Computed values

reaction Mo(PhEt)2* → Mo(PhEt)* + PhEt* on Mo(321) precovered with 7.8 H per nm², 1.67 nm² cell, PhEt: ethylbenzene by rev-vdW-DF2 (remark: this method missed its lab check on clean surfaces' barriers; any barrier to entering the layer is left out; DFT didn't follow the whole path) -> transition-state energy referenced to the vapor-phase reactant -4.53 eV
reaction Ir(MeCp)(cod)* → Ir(cyclo[C(CH2)CHCHCHCH])(cod)* + H* on Ir(211) precovered with 7.7 O per nm², 1.82 nm² cell, cod: 1,5-cyclooctadiene by RPBE//rev-vdW-DF2 -> transition-state energy referenced to the vapor-phase reactant 2.61 eV
reaction Ru(cod)(CO)3* → Ru(CO)3* + cod* on Ru(0001) precovered with 10.1 H per nm², 1.59 nm² cell, cod: 1,5-cyclooctadiene by RPBE//rev-vdW-DF2 (remark: the search may have missed a lower arrangement of the layer; only an estimate, as no saddle converged) -> transition-state energy referenced to the vapor-phase reactant 1.69 eV, transition-state energy relative to that on the clean surface, both referenced to the gas phase 0.81 eV